Simulation summary

| crystal | space group | case | functional | remark | result |
|---|---|---|---|---|---|
| CaInGe (calcium indium germanide) | P63/mmc | - | N12 | doubtful: it includes the strain energy of another functional's geometry | ΔE_f -0.30 eV per atom |
| ZrNi2Si2 (zirconium nickel silicide) | I4/mmm | point defect Sb(Si), sublattice concentration 1/10 | HSE06 | - | mean density of states in a window of roughly ±0.4 eV centred on E_F 0.364 states/eV per atom |
| HfZrWIr intermetallic | F-43m | - | LDA | - | mean density of states in a window of roughly ±0.4 eV centred on E_F 0.752 states/eV per atom |
| CaAu10Ag2 intermetallic | P-1 | neutral point defect Ag(i), 26-atom cell, chemical potentials of the pure elements | PET-MAD-S 1.6 (machine-learned potential) | - | formation energy 0.50 eV |
| CrSCl | Pmmn | - | vdW-DF2 | - | largest atomic spin magnetic moment 2.884 μB |
| Ag2CuIn4 intermetallic | C2/m | (1 0 0) slab, 11.9 Å thick film | HSE03 | - | mean density of states in a window of roughly ±0.2 eV centred on E_F 0.313 states/eV per atom |
| SrScAgSe3 (strontium scandium silver selenide) | Cmcm | - | HSE06 | - | theoretical energy gap 1.83 eV |
| Ba2CdSb2 (barium cadmium antimonide) | Cmc21 | (1 0 0) slab, 4.9 Å thick film | LDA | doubtful: it includes the strain energy of another functional's geometry | surface energy γ 0.60 J/m^2 |
| Li4SrBi2 intermetallic | R-3m | neutral point defect V(Bi), 49 atoms per supercell | LDA | doubtful | total spin moment per cell 0.002 μB; largest atomic spin magnetic moment 0.000 μB |
| Mg2ZnO3 | Cmmm | neutral Mg vacancy (site 3 of 3), 48-atom cell | r2SCAN | doubtful: the moment doesn't fit the electron count, so bands are partly filled on this k-mesh | theoretical largest eigenvalue gap in the neighborhood of the Fermi level 3.162 eV; theoretical energy gap between occupied and unoccupied states 0.000 eV |
| Ta6CN2 | P-3m1 | neutral C-on-N antisite, 36-atom cell, from the pure elements | r2SCAN+SOC | doubtful: it includes the strain energy of another functional's geometry | formation energy 0.31 eV |
| Bi2Se3O10 | C2/c | point defect Cd(Bi), sublattice concentration 1/4 | PBEsol+U | - | theoretical largest eigenvalue gap in the neighborhood of the Fermi level 2.914 eV; theoretical energy gap between occupied and unoccupied states 0.397 eV |
| NbPd14Ag intermetallic | P4/mmm | neutral point defect V(Pd) (site 3 of 5), 32-atom cell, chemical potentials of the pure elements | HSE06 | doubtful: it includes the strain energy of another functional's geometry | formation energy 1.56 eV |
| ordered Ga0.5In0.5As(1 1 0) slab | Pmc21 | 10.7 Å thick film | r2SCAN-L | doubtful: it includes the strain energy of another functional's geometry | surface energy γ 0.48 J/m^2 |
| ScAuSi (scandium gold silicide) | P-6m2 | (11-20) slab, 8.4 Å thick film | r2SCAN | - | surface energy γ 1.63 J/m^2 |
| ordered AlP0.5Sb0.5(1 1 0) slab | I-42d | 8.2 Å thick film | HSE12 | - | theoretical energy gap 1.82 eV |
| Ta | Im-3m | Ni substituting for Ta, 1 in 32 | LDA | doubtful: it includes the strain energy of another functional's geometry | substitutional energy 0.08 eV |
| ZrTiPd2 | - | (110) film, about 13 Å thick (on the ordered crystal's own axes), with Ni for the outermost Pd | HISS | - | mean density of states in a window of roughly ±0.2 eV centred on E_F 0.631 states/eV per atom |
| ordered LaRh2Ga1.5Al0.5 | C222 | - | MGGAC | - | mean density of states in a window of roughly ±0.4 eV centred on E_F 0.537 states/eV per atom |
| Sr3SiS | Imma | - | PBEsol | - | Hill shear modulus 14.20 GPa; Young's modulus (Voigt–Reuss–Hill average) 37.46 GPa; maximum zone-centre vibrational frequency of the computational cell 278.3 cm-1; Voigt-Reuss-Hill Poisson ratio ν_VRH 0.319; longitudinal wave velocity of the polycrystalline aggregate 4.059 km/s; shear sound speed (polycrystalline) 2.092 km/s |
| TiSn2S2Se4 | P-3m1 | point defect Cl(Se) (next to 3 Ti), sublattice concentration 1/16 | HSE06+D3(BJ) | doubtful: the moment doesn't fit the electron count, so bands are partly filled on this k-mesh | theoretical largest eigenvalue gap in the neighborhood of the Fermi level 0.705 eV; theoretical energy gap between occupied and unoccupied states 0.000 eV; total spin moment per cell 0.500 μB; largest atomic spin magnetic moment 0.167 μB |
| W2Si (tungsten silicide) | Fddd | (0 1 0) slab, 8.4 Å thick film | HSE06 | - | mean density of states in a window of roughly ±0.2 eV centred on E_F 0.522 states/eV per atom |
| L12 AgCu3 | Pm-3m | (111) surface, 6.4 Å film | PBEsol | doubtful: the k-mesh, or the interpolation on it, may be too coarse | mean density of states in a window of roughly ±0.2 eV centred on E_F 0.580 states/eV per atom |
| Ti3Mo2Zn | P4/mmm | (101) surface, 6.0 Å film | AM05 | doubtful: it includes the strain energy of another functional's geometry | surface energy γ 2.63 J/m^2 |